Computed values

Calculations on Pbcn-phase Hf0.5Zr0.5O2 with Ce substituting 6.25% of the cations (+2% biaxial strain relative to the polar phase's (111) plane, lowest-energy orientation for this phase, one Hf15Zr15Ce2O64 SQS cell) with r2SCAN+rVV10 yield a mean q_B(Ce) of 2.43 e, a mean q_B(Hf) of 2.74 e, a mean q_B(Zr) of 2.70 e and a mean q_B(O) of -1.35 e. Calculations on polar orthorhombic (Pca21) ZrO2 with 6.25% Ce on the cation sites, the dopants filling adjacent cation planes in turn, normal to the b axis (variable-cell relaxation to zero stress, Zr30Ce2O64 supercell) with r2SCAN+rVV10 yield a mean q_B(Ce) of 2.42 e, a mean q_B(Zr) of 2.69 e and a mean q_B(O) of -1.34 e.